DFT results

ZnCaMg₄Cl₁₂, atomically thin sheet
functional: HSE06
electron affinity: 2.6 eV

WSTe, neutral S vacancy in a sheet, 36-atom cell
functional: HSE06@PBE
remark: doubtful
electron affinity: 3.0 eV

zinc blende GaAs, (110) face, film 4.0 angstroms in thickness
functional: vdW-DF-C09
electron affinity: 3.6 eV
experiment: electron affinity 4.07 eV (single crystal, (110) face, photoelectric threshold minus gap)

Sn2SSe in R-3m, (11-20) surface, 4.1 Å film
functional: PBEsol
electron affinity: 3.6 eV

orthorhombic CaCl₂ in Pnnm, No. 58, (010) face, film 19.2 angstroms in thickness
functional: PBEsol
electron affinity: 2.6 eV

Mg2Pb, (110) film, about 10 Å thick, with Sn for the outermost Pb
functional: PBE
electron affinity: 3.6 eV

1T-HfS₂ in P3̄m1, No. 164, atomically thin sheet, 3L
functional: PBE+D3(BJ)
electron affinity: 5.2 eV

1T-PtSe₂, atomically thin sheet, 2L
functional: r2SCAN+D3(BJ)
electron affinity: 4.6 eV

In4AlSb5 in Cm, (010) surface, 9.1 Å film
functional: PBEsol
electron affinity: 3.9 eV

CdTeMoO₆ in P4̄2₁m, No. 113, atomically thin sheet, 2L
functional: r2SCAN+D3(BJ)
electron affinity: 4.9 eV

AlGaPSb in P3m1, No. 156, (112̄0) face, film 4.1 angstroms in thickness
functional: r2SCAN
electron affinity: 3.8 eV

InSb-I, (110) face, film 11.4 angstroms in thickness
functional: PBE
electron affinity: 3.9 eV
experiment: electron affinity 4.59 eV (single crystal, (110) face, photoelectric threshold minus gap)

Al₂MgH₈, atomically thin sheet
functional: r2SCAN
electron affinity: 2.8 eV

zinc blende CdSe, (110) face, film 8.6 angstroms in thickness
functional: PBE0@PBE
electron affinity: 3.7 eV
experiment: CdSe (P63mc): electron affinity 4.95 eV (approximate value)

rutile SnO₂ in P4₂/mnm, No. 136, (110) face, film 6.7 angstroms in thickness
functional: HSE06@PBE
electron affinity: 6.5 eV
experiment: SnO2 (P42/mnm): electron affinity 4.8 eV

AlGaInAs₃ in P3m1, No. 156, (112̄0) face, film 6.2 angstroms in thickness
functional: PBE
electron affinity: 4.7 eV